DFT results

formula	symmetry	method	result
Y₂GeSe	R3̄m	r2SCAN+rVV10	states at the Fermi level per eV per atom of its element (Y 4d) 0.15; states at the Fermi level per eV per atom of its element (Ge 4s) 0.00; states at the Fermi level per eV per atom of its element (Ge 4p) 0.17; states at the Fermi level per eV per atom of its element (Se 4p) 0.041
MgTiNiRh	F4̄3m	r2SCAN	states at the Fermi level per eV per atom of its element (Ti 3d) 0.93; states at the Fermi level per eV per atom of its element (Ni 3d) 0.86; states at the Fermi level per eV per atom of its element (Rh 4d) 0.45